First-principles data

We ran revPBE on hexagonal CoRh(11-20) surface (P-6m2) (8.0 Å slab) and found that its work function φ is 3.92 eV.
We ran r²SCAN on hexagonal AlTi3(0001) surface (P63/mmc) (11.5 Å slab) and found that its work function φ is 4.25 eV.
We ran r²SCAN on the (001) surface of rock-salt SiC (Fm-3m) (16.2 Å film) and found that its work function φ is 4.62 eV. In experiments on SiC (4H, P63mc), the work function is 4.5 eV.
When a (001)-oriented slab of ordered Ga0.2Al0.8 (thickness ≈ 12 Å, indexed as {311} in the underlying cubic cell, Tl substituted for the outermost Al) is calculated with MS2, the work function φ is 3.72 eV.
We ran PBE+D3(BJ) on hexagonal Sn(0001) surface (P63/mmc) (hydrogen-terminated film, 23.0 Å thick) and found that its work function φ is 4.40 eV.
When a sheet of PtPdTe2Se2 (Pm) (2 layers) is calculated with vdW-DF-cx (remark: doubtful), the work function φ is 5.40 eV.
We ran PBEsol on a (10-10)-oriented slab of CTa2 (~11 Å thick, outermost Ta replaced by Nb) and found that its work function φ is 3.29 eV.
We ran r²SCAN on the (0001) surface of β-MoSi2 (P6222) (11.0 Å film) and found that its work function φ is 4.21 eV. Measurements on MoSi2 (I4/mmm) find a work function of 4.5 eV (approximate mid-value of reported values).